At the DFT (PBE) level, Co9 Si5 Y4 in R-3m shows a formation energy of -0.64 eV per atom.
According to MACE-MPA-0 (machine-learned potential), Sr2TiZrSe6 in P4/mmm has a formation energy of -1.36 eV per atom.